First-principles data

Calculations on the (001) surface plane of Ba2 Se4 Ti1 (P2_1/m, #11) (terminated by Ba over Se, from the bulk band edges) with hybrid DFT (HSE06) yield an electron affinity of 1.9 eV.